Computed values

Compound	Symmetry	Functional	Average volume per atom [Å³/atom]
AlHfZr	Pm	r2SCAN	20.7